According to HSE, a complex of substitutional W on the Hf site and substitutional Al on the Zr site in ordered Hf<sub>0.5</sub>Zr<sub>0.5</sub>O<sub>2</sub> in Pc (an ordered alloy, in its lowest form at each charge) (remark: not checked against measurements) has a relaxation volume (charge -1, Fermi level at the valence band top) of -4.8 Å³ and a relaxation volume (charge -1, Fermi level at the conduction band bottom) of -6.6 Å³.